Simulation summary

crystal & space group & case & functional & remark & result \\
\hline
monoclinic HfO$_2$ & - & Ti on the Hf site neighboring Zr on the Hf site, charge +1, spin 1/2, about C1 symmetry, nucleus: Zr with 7 O at 2.03 to 2.24 Å, part of the defect, 2.24 Å from the atom with the most spin & hybrid DFT (HSE06) & - & Voronoi spin population of the atom -0.011 electrons; s-orbital spin population in the atom's PAW sphere -0.002 electrons; PAW-sphere p spin population of the atom -0.001 electrons; N$_d$↑ − N$_d$↓ in the atom's PAW sphere -0.008 electrons \\
diamond cubic Si & #227 & substitutional Sn impurity neighboring a substitutional Te impurity, charge +1, spin 1/2, about C3v symmetry, nucleus: Si with 4 Si at 2.35 to 2.36 Å, 4.47 Å from the atom with the most spin, mean of 3 alike & DD-PBE0 on HSE06 geometries & probably depends on the cell's size & Voronoi spin population of the atom 0.002 electrons \\
4H-SiC & #186 & F on the C site neighboring Ga on the Si site, 4H polytype, charge +1, spin 1/2, on the hexagonal site of Si and the quasi-cubic site of C, about C1 symmetry, nucleus: F with 2 Si at 1.87 to 1.88 Å, part of the defect, 2.57 Å from the atom with the most spin & r2SCAN on HSE06 geometries & this charge is never the stable one & Voronoi spin population of the atom 0.117 electrons \\
ordered Hf$_{0.5}$Zr$_{0.5}$O$_2$ & #7 & W on the Hf site neighboring Y on the Hf site, polar orthorhombic phase, Hf and Zr in alternate (001) planes, charge 0, spin 1/2, about C1 symmetry, nucleus: W with 7 O at 1.89 to 2.25 Å, part of the defect and with the most spin & hybrid DFT (HSE06) & - & Voronoi spin population of the atom 0.747 electrons; s-orbital spin population in the atom's PAW sphere 0.041 electrons; PAW-sphere p spin population of the atom 0.003 electrons; N$_d$↑ − N$_d$↓ in the atom's PAW sphere 0.730 electrons \\